Computed values

- monoclinic Ba₂SrIn₂As₄ (space group C2/m): r²SCAN+rVV10 rms vibrational amplitude of In in the a direction at 298 K 0.104 Å, root mean square displacement (RMSD) of In along the crystallographic b axis at 298 K 0.101 Å, root-mean-square displacement of indium along the c axis at 298 K 0.116 Å, rms vibrational amplitude of As in the a direction at 298 K 0.107 Å, root mean square displacement (RMSD) of As along the crystallographic b axis at 298 K 0.101 Å, root-mean-square displacement of arsenic along the c axis at 298 K 0.108 Å
- In2S3 (space group R-3c): r²SCAN root-mean-square displacement of indium along the c axis at 298 K 0.109 Å, u_rms of In perpendicular to c at 298 K 0.097 Å, root-mean-square displacement of sulfur along the c axis at 298 K 0.101 Å, u_rms of S perpendicular to c at 298 K 0.092 Å
- trigonal Sr₃Te₂S (space group P3̄m1): r²SCAN+rVV10 root-mean-square displacement of strontium along the c axis at 298 K 0.103 Å, u_rms of Sr perpendicular to c at 298 K 0.102 Å, root-mean-square displacement of tellurium along the c axis at 298 K 0.099 Å, u_rms of Te perpendicular to c at 298 K 0.100 Å, root-mean-square displacement of sulfur along the c axis at 298 K 0.103 Å, u_rms of S perpendicular to c at 298 K 0.101 Å
- orthorhombic PdGeS (space group Pca2₁): r²SCAN rms vibrational amplitude of S in the a direction at 298 K 0.070 Å, root mean square displacement (RMSD) of S along the crystallographic b axis at 298 K 0.072 Å, root-mean-square displacement of sulfur along the c axis at 298 K 0.071 Å
- Gd11Y5O24 (space group C2): r²SCAN rms vibrational amplitude of O in the a direction at 298 K 0.077 Å, root mean square displacement (RMSD) of O along the crystallographic b axis at 298 K 0.077 Å, root-mean-square displacement of oxygen along the c axis at 298 K 0.077 Å
- V₂CAs MAX phase: r²SCAN root-mean-square displacement of vanadium along the c axis at 298 K 0.055 Å, u_rms of V perpendicular to c at 298 K 0.060 Å, root-mean-square displacement of carbon along the c axis at 298 K 0.065 Å, u_rms of C perpendicular to c at 298 K 0.061 Å, root-mean-square displacement of arsenic along the c axis at 298 K 0.054 Å, u_rms of As perpendicular to c at 298 K 0.060 Å
- monoclinic Ba₂Mg₂As₂O (space group C2/m): r²SCAN rms vibrational amplitude of Ba in the a direction at 298 K 0.096 Å, root mean square displacement (RMSD) of Ba along the crystallographic b axis at 298 K 0.113 Å, root-mean-square displacement of barium along the c axis at 298 K 0.107 Å, rms vibrational amplitude of Mg in the a direction at 298 K 0.082 Å, root mean square displacement (RMSD) of Mg along the crystallographic b axis at 298 K 0.093 Å, root-mean-square displacement of magnesium along the c axis at 298 K 0.099 Å
- rhombohedral Mn₂InTaO₆ (space group R3): r²SCAN+U root-mean-square displacement of oxygen along the c axis at 298 K 0.087 Å, u_rms of O perpendicular to c at 298 K 0.078 Å
- monoclinic MgMnSi₂O₆ (space group C2/c): r²SCAN+U rms vibrational amplitude of Si in the a direction at 298 K 0.066 Å, root mean square displacement (RMSD) of Si along the crystallographic b axis at 298 K 0.078 Å, root-mean-square displacement of silicon along the c axis at 298 K 0.064 Å, rms vibrational amplitude of O in the a direction at 298 K 0.088 Å, root mean square displacement (RMSD) of O along the crystallographic b axis at 298 K 0.100 Å, root-mean-square displacement of oxygen along the c axis at 298 K 0.082 Å
- rhombohedral Mg₃MoO₆ (space group R3): r²SCAN root-mean-square displacement of magnesium along the c axis at 298 K 0.079 Å, u_rms of Mg perpendicular to c at 298 K 0.073 Å, root-mean-square displacement of molybdenum along the c axis at 298 K 0.057 Å, u_rms of Mo perpendicular to c at 298 K 0.059 Å, root-mean-square displacement of oxygen along the c axis at 298 K 0.076 Å, u_rms of O perpendicular to c at 298 K 0.073 Å
- In2TiO5 (space group Pnma): r²SCAN rms vibrational amplitude of O in the a direction at 298 K 0.085 Å, root mean square displacement (RMSD) of O along the crystallographic b axis at 298 K 0.075 Å, root-mean-square displacement of oxygen along the c axis at 298 K 0.080 Å
- RbTbCdTe3 (space group Cmcm): r²SCAN+rVV10 rms vibrational amplitude of Rb in the a direction at 298 K 0.146 Å, root mean square displacement (RMSD) of Rb along the crystallographic b axis at 298 K 0.149 Å, root-mean-square displacement of rubidium along the c axis at 298 K 0.207 Å, rms vibrational amplitude of Tb in the a direction at 298 K 0.102 Å, root mean square displacement (RMSD) of Tb along the crystallographic b axis at 298 K 0.137 Å, root-mean-square displacement of terbium along the c axis at 298 K 0.109 Å
- rhombohedral Y₃Mg₂TiS₈ (space group R3̄m): r²SCAN root-mean-square displacement of yttrium along the c axis at 298 K 0.101 Å, u_rms of Y perpendicular to c at 298 K 0.096 Å, root-mean-square displacement of magnesium along the c axis at 298 K 0.098 Å, u_rms of Mg perpendicular to c at 298 K 0.106 Å, root-mean-square displacement of titanium along the c axis at 298 K 0.090 Å, u_rms of Ti perpendicular to c at 298 K 0.097 Å
- Sc7In3N2 (space group Cmmm): r²SCAN rms vibrational amplitude of N in the a direction at 298 K 0.071 Å, root mean square displacement (RMSD) of N along the crystallographic b axis at 298 K 0.073 Å, root-mean-square displacement of nitrogen along the c axis at 298 K 0.067 Å
- wurtz-stannite Cu₂MgSiSe₄: r²SCAN rms vibrational amplitude of Si in the a direction at 298 K 0.094 Å, root mean square displacement (RMSD) of Si along the crystallographic b axis at 298 K 0.093 Å, root-mean-square displacement of silicon along the c axis at 298 K 0.091 Å, rms vibrational amplitude of Se in the a direction at 298 K 0.103 Å, root mean square displacement (RMSD) of Se along the crystallographic b axis at 298 K 0.103 Å, root-mean-square displacement of selenium along the c axis at 298 K 0.099 Å
- trigonal Ba₃HfZr₂O₉ (space group P3̄m1): r²SCAN root-mean-square displacement of oxygen along the c axis at 298 K 0.100 Å, u_rms of O perpendicular to c at 298 K 0.100 Å
- triclinic Ba₂PbO₃ (space group P1̄): r²SCAN rms vibrational amplitude of Ba in the a direction at 298 K 0.119 Å, root mean square displacement (RMSD) of Ba along the crystallographic b axis at 298 K 0.104 Å, root-mean-square displacement of barium along the c axis at 298 K 0.100 Å, rms vibrational amplitude of Pb in the a direction at 298 K 0.103 Å, root mean square displacement (RMSD) of Pb along the crystallographic b axis at 298 K 0.111 Å, root-mean-square displacement of lead along the c axis at 298 K 0.102 Å
- rhombohedral Rb₄ZnSb₂ (space group R3̄m): r²SCAN+rVV10 root-mean-square displacement of rubidium along the c axis at 298 K 0.227 Å, u_rms of Rb perpendicular to c at 298 K 0.191 Å, root-mean-square displacement of zinc along the c axis at 298 K 0.163 Å, u_rms of Zn perpendicular to c at 298 K 0.168 Å, root-mean-square displacement of antimony along the c axis at 298 K 0.161 Å, u_rms of Sb perpendicular to c at 298 K 0.187 Å
- orthorhombic LuSBr (space group Pmmn): r²SCAN+rVV10 rms vibrational amplitude of Lu in the a direction at 298 K 0.088 Å, root mean square displacement (RMSD) of Lu along the crystallographic b axis at 298 K 0.083 Å, root-mean-square displacement of lutetium along the c axis at 298 K 0.124 Å, rms vibrational amplitude of S in the a direction at 298 K 0.097 Å, root mean square displacement (RMSD) of S along the crystallographic b axis at 298 K 0.075 Å, root-mean-square displacement of sulfur along the c axis at 298 K 0.123 Å
- triclinic C₁₀H₆CoN₆NaO₈ (space group P1̄): r²SCAN+rVV10 rms vibrational amplitude of C in the a direction at 298 K 0.139 Å, root mean square displacement (RMSD) of C along the crystallographic b axis at 298 K 0.141 Å, root-mean-square displacement of carbon along the c axis at 298 K 0.132 Å, rms vibrational amplitude of O in the a direction at 298 K 0.159 Å, root mean square displacement (RMSD) of O along the crystallographic b axis at 298 K 0.164 Å, root-mean-square displacement of oxygen along the c axis at 298 K 0.144 Å
- BaCl2·2H2O (space group P21/c): r²SCAN rms vibrational amplitude of Ba in the a direction at 298 K 0.129 Å, root mean square displacement (RMSD) of Ba along the crystallographic b axis at 298 K 0.139 Å, root-mean-square displacement of barium along the c axis at 298 K 0.126 Å, rms vibrational amplitude of O in the a direction at 298 K 0.153 Å, root mean square displacement (RMSD) of O along the crystallographic b axis at 298 K 0.139 Å, root-mean-square displacement of oxygen along the c axis at 298 K 0.153 Å
- monoclinic Y₂Fe₂Si₂C (space group C2/m): r²SCAN rms vibrational amplitude of Si in the a direction at 298 K 0.075 Å, root mean square displacement (RMSD) of Si along the crystallographic b axis at 298 K 0.064 Å, root-mean-square displacement of silicon along the c axis at 298 K 0.071 Å, rms vibrational amplitude of C in the a direction at 298 K 0.067 Å, root mean square displacement (RMSD) of C along the crystallographic b axis at 298 K 0.073 Å, root-mean-square displacement of carbon along the c axis at 298 K 0.078 Å
- orthorhombic BaRhF₅ (space group P2₁2₁2₁): r²SCAN rms vibrational amplitude of F in the a direction at 298 K 0.121 Å, root mean square displacement (RMSD) of F along the crystallographic b axis at 298 K 0.115 Å, root-mean-square displacement of fluorine along the c axis at 298 K 0.115 Å
- alpha-mercury(II) iodide: r²SCAN+rVV10 root-mean-square displacement of mercury along the c axis at 298 K 0.220 Å, u_rms of Hg perpendicular to c at 298 K 0.208 Å, root-mean-square displacement of iodine along the c axis at 298 K 0.184 Å, u_rms of I perpendicular to c at 298 K 0.212 Å
- orthorhombic CsDyZnTe₃ (space group Cmcm): r²SCAN+rVV10 rms vibrational amplitude of Zn in the a direction at 298 K 0.130 Å, root mean square displacement (RMSD) of Zn along the crystallographic b axis at 298 K 0.147 Å, root-mean-square displacement of zinc along the c axis at 298 K 0.118 Å, rms vibrational amplitude of Te in the a direction at 298 K 0.110 Å, root mean square displacement (RMSD) of Te along the crystallographic b axis at 298 K 0.122 Å, root-mean-square displacement of tellurium along the c axis at 298 K 0.112 Å
- Sr2SiTe2S2 (space group P21/m): r²SCAN+rVV10 rms vibrational amplitude of Te in the a direction at 298 K 0.115 Å, root mean square displacement (RMSD) of Te along the crystallographic b axis at 298 K 0.146 Å, root-mean-square displacement of tellurium along the c axis at 298 K 0.103 Å, rms vibrational amplitude of S in the a direction at 298 K 0.112 Å, root mean square displacement (RMSD) of S along the crystallographic b axis at 298 K 0.097 Å, root-mean-square displacement of sulfur along the c axis at 298 K 0.115 Å
- LaGaOS2 (space group Pbcm): r²SCAN rms vibrational amplitude of O in the a direction at 298 K 0.085 Å, root mean square displacement (RMSD) of O along the crystallographic b axis at 298 K 0.086 Å, root-mean-square displacement of oxygen along the c axis at 298 K 0.079 Å, rms vibrational amplitude of S in the a direction at 298 K 0.082 Å, root mean square displacement (RMSD) of S along the crystallographic b axis at 298 K 0.089 Å, root-mean-square displacement of sulfur along the c axis at 298 K 0.103 Å
- monoclinic barium tellurate (space group P2₁/c): r²SCAN rms vibrational amplitude of O in the a direction at 298 K 0.110 Å, root mean square displacement (RMSD) of O along the crystallographic b axis at 298 K 0.106 Å, root-mean-square displacement of oxygen along the c axis at 298 K 0.108 Å
- trigonal BaBiSbO₆ (space group P3̄1c): r²SCAN root-mean-square displacement of barium along the c axis at 298 K 0.083 Å, u_rms of Ba perpendicular to c at 298 K 0.108 Å, root-mean-square displacement of bismuth along the c axis at 298 K 0.091 Å, u_rms of Bi perpendicular to c at 298 K 0.070 Å, root-mean-square displacement of antimony along the c axis at 298 K 0.090 Å, u_rms of Sb perpendicular to c at 298 K 0.070 Å
- orthorhombic Sr₂CaF₆ (space group Immm): r²SCAN rms vibrational amplitude of Sr in the a direction at 298 K 0.080 Å, root mean square displacement (RMSD) of Sr along the crystallographic b axis at 298 K 0.080 Å, root-mean-square displacement of strontium along the c axis at 298 K 0.081 Å, rms vibrational amplitude of Ca in the a direction at 298 K 0.089 Å, root mean square displacement (RMSD) of Ca along the crystallographic b axis at 298 K 0.085 Å, root-mean-square displacement of calcium along the c axis at 298 K 0.082 Å
- tetragonal BaAg₂Hg₂O₄ (space group P4/nbm): r²SCAN root-mean-square displacement of oxygen along the c axis at 298 K 0.116 Å, u_rms of O perpendicular to c at 298 K 0.129 Å
- Cu2MgSn3S8 (space group R-3m): r²SCAN root-mean-square displacement of copper along the c axis at 298 K 0.194 Å, u_rms of Cu perpendicular to c at 298 K 0.102 Å, root-mean-square displacement of magnesium along the c axis at 298 K 0.089 Å, u_rms of Mg perpendicular to c at 298 K 0.105 Å, root-mean-square displacement of tin along the c axis at 298 K 0.097 Å, u_rms of Sn perpendicular to c at 298 K 0.083 Å